| Formula | Symmetry | Case | Functional | Remark | Log10 of the solubility in P atoms per host atom (100 °C) | Log10 of the solubility in P atoms per host atom (400 °C) | Log10 of the solubility in P atoms per host atom (800 °C) |
|---|---|---|---|---|---|---|---|
| iridium | Fm-3m, no. 225 | bound vacancy–phosphorus pair, vacancies in equilibrium, under 1 bar of P2, if no compound forms | PBEsol on rescaled r2SCAN geometries | not checked against measurements | -2.0 | -2.4 | -2.6 |